{"compound": "gaseous LaCl2(NHMe)⁺", "system": "doublet, cation of: dichloro(methylamido)lanthanum", "method": "ωB97X-D3(BJ)", "La–Cl distance (center to ligand) [angstrom]": 2.528, "R_La–N [angstrom]": 2.561, "angle Cl-La-Cl [°]": 113, "smallest Cl–La–N bond angle [°]": 92, "largest Cl–La–N bond angle [°]": 93}
{"compound": "gaseous LaCl2", "system": "name: lanthanum dichloride", "method": "ωB97X-D3(BJ)", "La–Cl distance (center to ligand) [angstrom]": 2.565, "angle Cl-La-Cl [°]": 116}